Computed values

At the rev-vdW-DF2//r2SCAN+rVV10 level, the reaction Zr(OiPr)* + F* + iPrOH(g) → Zr(OiPr)2* + HF(g) at a top Zr atom (originally bonded to 6 F; already out on the surface, 6.4 Å from its lattice site) on ZrO2(-111) (monoclinic, fluorinated surface, 18.0 F/nm²) (surface: rebuilt, cell area: 1.33 nm²) (remark: not checked against measurements; includes a rearrangement of the surface; the last uptake includes an O atom's return to its site; the surface has many rebuilt forms, and lower ones may exist; the surface is metastable, as it has a lower form) shows a reaction energy for uptake of the ligand of -0.33 eV.